First-principles data

compound & system & functional & remark & result \\
\hline
Ge(110) surface with all other sites capped by H & band of the As-H stretch of AsH2 bonded to Ge (2 modes per cell) at the reacting site after the step AsH3(g) → AsH2* + H* (at two bonded surface atoms (bare Ge and bare Ge)), 1.4 nm² surface cell & rev-vdW-DF2 & the product may have lower forms & intensity-weighted average harmonic wavenumber 2107 cm⁻¹ \\
gaseous PdF2⁻ & doublet, anion of: palladium difluoride & ωB97X-D3(BJ) & - & Hirshfeld charge q(Pd) 0.26 e; Hirshfeld atomic charge of each F -0.63 e; Pd Hirshfeld spin population 0.95; unpaired spin population on each fluorine from Hirshfeld analysis 0.02 \\
gas-phase ion-pair formation e⁻ + Se(OMe) → Se⁻ + OCH3⁺ (rearranged) + e⁻ & - & PBE0-D3(BJ)//ωB97X-D3(BJ) & not checked against measurements & 0 K thermochemical threshold energy 7.68 eV \\
substitutional Cu at the Mo site 0.6 Å below the Si-terminated Mo$_{3}$Si(110) surface & - & rev-vdW-DF2 & this method missed its lab check on pure metals & substitution energy E$_{sub}$ (Cu on the Mo site, elemental solid reference states) 0.81 eV; energy change on moving the impurity to this site from an equivalent site 4.1 Å below the surface -0.92 eV \\